First-principles data

We ran r2SCAN meta-GGA on the recoil ejection of I from the surface of Si(111) with an on-top H monolayer (one per top Si) in which I replaces H at an areal density of 0.9 nm⁻² (outermost I coordinated to 1 Si of the surface, kicked straight out along the normal, lateral cell area 1.15 nm², 0 K) (remark: this method missed its lab check on differences between elements' cohesive energies) and found that its unrelaxed removal energy of neutral I (all atoms fixed) is 3.10 eV.

When the recoil ejection of HfF from the surface of reconstructed, initially unterminated m-HfO2(001) with 2 F substituting for each O (5.7 per nm²) (outward-normal kick to the whole HfF group, 3 Hf-O and 3 Hf-F bonds to the surface, Hf 1.69 Å below the highest atom, 1.06 nm² cell, 0 K) is calculated with HSE06 on r2SCAN geometries (remark: not checked against measurements), the ΔE for removal of neutral HfF to infinity (all atoms frozen) is 21.08 eV.